* CaMgGe2O6 [C2/c]: DFT (r2SCAN) theoretical density 4.28 g/cm3, decomposition energy (negative if stable) -18 meV per atom, atomization energy per atom 5.32 eV per atom
* Sn2Pd9Ta [P4/mmm]: DFT (r2SCAN) theoretical density 12.09 g/cm3, decomposition energy (negative if stable) 3 meV per atom, atomization energy per atom 4.78 eV per atom, density of states at the Fermi level 0.26 per eV per atom
* Li2B2S5 [Cmcm]: r²SCAN+rVV10 theoretical density 1.88 g/cm3, decomposition energy (negative if stable) 30 meV per atom, atomization energy per atom 4.29 eV per atom
* Mg2HgF6 [P-31m]: DFT (r2SCAN) theoretical density 5.28 g/cm3, decomposition energy (negative if stable) 35 meV per atom, atomization energy per atom 4.08 eV per atom
* AgCd2GaS4 [Pmn21]: r²SCAN+rVV10 theoretical density 4.76 g/cm3, decomposition energy (negative if stable) 0 meV per atom, atomization energy per atom 3.35 eV per atom; vs measured: density 4.7557 g/cm³ (orthorhombic, X-ray density)
* SrPtB2O6 [R-3]: DFT (r2SCAN) theoretical density 5.77 g/cm3, decomposition energy (negative if stable) 17 meV per atom, atomization energy per atom 5.91 eV per atom
* Al2Ag2Te3S [C2]: r²SCAN+rVV10 theoretical density 5.14 g/cm3, decomposition energy (negative if stable) 37 meV per atom, atomization energy per atom 3.55 eV per atom
* Pt4PdSb2 [I4/mcm]: r²SCAN+rVV10 theoretical density 14.44 g/cm3, decomposition energy (negative if stable) 266 meV per atom, atomization energy per atom 5.00 eV per atom, density of states at the Fermi level 0.75 per eV per atom
* Ti3GeO8 [C222]: DFT (r2SCAN) theoretical density 4.26 g/cm3, decomposition energy (negative if stable) 30 meV per atom, atomization energy per atom 6.31 eV per atom
* AlNbO4 (aluminium niobate) [Cm]: DFT (r2SCAN) theoretical density 4.24 g/cm3, atomization energy per atom 6.51 eV per atom
* AuLiS [Fddd]: rev-vdW-DF2 theoretical density 6.90 g/cm3, decomposition energy (negative if stable) -2 meV per atom
* Ga2Sc2S [R-3m]: DFT (r2SCAN) theoretical density 4.30 g/cm3, decomposition energy (negative if stable) 273 meV per atom, atomization energy per atom 4.29 eV per atom, density of states at the Fermi level 0.61 per eV per atom
* In2KSe2 [R-3m]: r²SCAN+rVV10 theoretical density 4.41 g/cm3, atomization energy per atom 3.06 eV per atom, density of states at the Fermi level 0.364 per eV per atom
* SbSiTe3 [R-3]: r²SCAN+D4 theoretical density 5.40 g/cm3, decomposition energy (negative if stable) -24 meV per atom
* wurtzite-derived zinc antimony nitride: DFT (r2SCAN) theoretical density 6.32 g/cm3, decomposition energy (negative if stable) 64 meV per atom, atomization energy per atom 3.29 eV per atom
* Ho2Ir5B4 [Fmmm]: r²SCAN+rVV10 theoretical density 14.84 g/cm3, decomposition energy (negative if stable) -33 meV per atom, density of states at the Fermi level 0.27 per eV per atom